compound & system & method & remark & result \\
\hline
amorphous 2:2:1 indium-gallium-zinc oxide & O atom (bonded to 2 In and 1 Ga; 3.99 Å from the defect) at interstitial H (charge +1; as a hydroxyl; nearest metals Zn at 2.3 Å, In at 2.5 Å, Zn at 2.6 Å, In at 2.6 Å and In at 2.8 Å) & LAK on r²SCAN geometries & such values missed their lab check; a learned potential made the glass & quadrupole coupling C_Q of ¹⁷O 4.65 MHz \\
single Ru atom on free-standing graphene with a six-atom vacancy (one ring removed) whose 6 edge atoms are each terminated by one F & - & rev-vdW-DF2 on r²SCAN+rVV10 geometries & the same calculation in r2SCAN+rVV10 missed its lab check; a lower state that displaces an atom of the sheet isn't counted; a site away from the opening is lower & binding energy (at its deepest site, against the free atom, positive if bound) 1.85 eV; energy relative to an adatom on the pristine sheet (at its deepest site) -0.02 eV \\